DFT results

At the DFT (r2SCAN) level, FeCoRuGe in F-43m (1 + 1 superlattice) shows an E$_{f}$ of -0.20 eV atom⁻¹. At the hybrid DFT (HSE06) level, Ti4NiPt in P4/mmm (1 + 1 superlattice) shows an E$_{f}$ of -0.52 eV atom⁻¹. At the PBEsol+D3 level, BiGaGeSe in No. 156 (remark: doubtful: it includes the strain energy of another functional's geometry) shows an E$_{f}$ of -0.15 eV atom⁻¹. At the SevenNet-0 (machine-learned potential) level, AsInSeZn in No. 160 shows an E$_{f}$ of -0.44 eV atom⁻¹. At the DFT-PBEsol level, GaGeHf$_{4}$ in No. 125 (superlattice, 1/1 stacking) shows an E$_{f}$ of -0.58 eV atom⁻¹. According to DFT-PBEsol, AgCuSc$_{2}$ in No. 63 has an E$_{f}$ of -0.28 eV atom⁻¹. At the RPA@r2SCAN level, RuTa in No. 129 shows an E$_{f}$ of -0.18 eV atom⁻¹. According to DFT-PBEsol, MoPd$_{4}$Pt$_{4}$W in No. 11 (superlattice, 2/2 stacking) has an E$_{f}$ of -0.24 eV atom⁻¹. According to SevenNet-l3i5 (machine-learned potential), As$_{2}$LaO$_{2}$YZn$_{2}$ in No. 11 (superlattice, 2/2 stacking) has an E$_{f}$ of -1.85 eV atom⁻¹. According to vdW-DF2, CuTa$_{5}$ in No. 123 (remark: doubtful: it includes the strain energy of another functional's geometry) has an E$_{f}$ of 0.12 eV atom⁻¹. According to DFT (r2SCAN), Ca$_{2}$CuLiO$_{4}$ in No. 123 has an E$_{f}$ of -2.26 eV atom⁻¹. According to DFT (LDA), Rh2PtTi2Al2 in R3m (1 + 1 superlattice) (remark: doubtful: it includes the strain energy of another functional's geometry) has an E$_{f}$ of -0.90 eV atom⁻¹. At the DFT (r2SCAN) level, AsPRu$_{3}$ in No. 164 (superlattice, 2/2 stacking) shows an E$_{f}$ of -0.33 eV atom⁻¹. According to DFT-PBEsol, yttrium nickel borocarbide in No. 139 has an E$_{f}$ of -0.56 eV atom⁻¹. According to rVV10, NbS2 in R3m has an E$_{f}$ of -1.16 eV atom⁻¹. In experiments on NbS2 (phase not stated), the formation enthalpy is -356 kJ/mol, or -1.23 eV/atom (298.15 K). At the DFT (LDA) level, Nb2NiRu in Pmma (2 + 2 superlattice) (remark: doubtful: it includes the strain energy of another functional's geometry) shows an E$_{f}$ of -0.15 eV atom⁻¹. According to SCAN, CaIrO3-type magnesium metagermanate (remark: doubtful: it includes the strain energy of another functional's geometry) has an E$_{f}$ of -2.28 eV atom⁻¹. As measured, MgGeO3 (phase not stated) has a formation enthalpy of -1208.3 kJ/mol (298 K). According to DFT (r2SCAN), Cu$_{2}$InLiPd$_{2}$ in No. 44 (superlattice, 1/1 stacking) has an E$_{f}$ of -0.30 eV atom⁻¹. According to SevenNet-l3i5 (machine-learned potential), Co$_{2}$HfMn$_{2}$Zn in No. 44 (superlattice, 1/1 stacking) (remark: not the ground state) has an E$_{f}$ of -0.17 eV atom⁻¹. According to TM, rhombohedral nickel carbide (remark: doubtful: it includes the strain energy of another functional's geometry) has an E$_{f}$ of 0.04 eV atom⁻¹. As measured, Ni3C (hexagonal, R-3c) has a formation enthalpy of 36 kJ/mol (298 K). At the DFT (r2SCAN) level, Co$_{2}$FeMn$_{4}$Pd$_{4}$Pt in No. 1 (superlattice, 2/2 stacking) (remark: not the ground state) shows an E$_{f}$ of -0.21 eV atom⁻¹. According to DFT-PBEsol, AsSeU in No. 129 has an E$_{f}$ of -0.91 eV atom⁻¹. At the RPA@r2SCAN level, HfMoN$_{2}$V$_{2}$ in No. 44 shows an E$_{f}$ of -0.74 eV atom⁻¹. At the r2SCAN-L level, HfZrC2 in P63/mmc (remark: doubtful: it includes the strain energy of another functional's geometry) shows an E$_{f}$ of -0.97 eV atom⁻¹.